Task: estimate the PET-OMat-S (machine-learned potential) result for Br substituting for S (next to 3 W) in TaWS2Se2 in P3m1 (1 in 8) (remark: doubtful: it includes the strain energy of another functional's geometry).
Answer: substitution energy 1.30 eV

Q: What does rev-vdW-DF2 give for a Mo dopant on a Nb site in YNbSe4 in P2/m (1 of 4 replaced)?
A: The substitution energy is 1.73 eV.

Task: estimate the MACE-MPA-0 (machine-learned potential) result for a Sn dopant on an In site in delafossite copper indium oxide in R-3m (1 of 7 replaced).
Answer: substitution energy 0.07 eV

Q: What does PET-OMat-S+D3(BJ) (machine-learned potential) give for a Ga dopant on a Si site in epsilon-cobalt monosilicide (1 of 16 replaced)?
A: The substitution energy is 0.81 eV.

Task: estimate the PET-OMat-S (machine-learned potential) result for an As dopant on a S site in alpha-manganese(II) sulfide (1 of 16 replaced) (remark: not the ground state).
Answer: substitution energy 0.89 eV

Task: estimate the PET-MAD-S 1.6 (machine-learned potential) result for P substituting for C in Hf3CN2 in P-3m1 (1 in 4).
Answer: substitution energy 1.59 eV

Task: estimate the LDA result for a Sb dopant on a Cd site in alpha-cadmium sulphate (1 of 4 replaced) (remark: doubtful: it includes the strain energy of another functional's geometry).
Answer: substitution energy 2.76 eV

Task: estimate the r²SCAN+rVV10 result for an Ir dopant on a Pt site in Ti2Pt2SiGe in P-4m2 (1 of 8 replaced) (remark: doubtful: it includes the strain energy of another functional's geometry).
Answer: substitution energy 0.65 eV

Task: estimate the r2SCAN result for an In dopant on a Ge site (next to 1 Ge and 3 Sn) in SnGeSi in P3m1 (1 of 8 replaced).
Answer: substitution energy 0.59 eV

Task: estimate the MACE-MPA-0 (machine-learned potential) result for C substituting for N in BN in F-43m (1 in 27).
Answer: substitution energy 2.68 eV

Task: estimate the PBE result for a Hf dopant on a Ti site in ZrTiH2 in Pmmm (1 of 8 replaced) (remark: doubtful: it includes the strain energy of another functional's geometry).
Answer: substitution energy -0.07 eV

Q: What does MACE-MPA-0 (machine-learned potential) give for a Ni dopant on a Si site (next to 4 Si, 3 Ta and 1 Ti) in TiTaSi4 in P-1 (1 of 24 replaced)?
A: The substitution energy is 0.00 eV.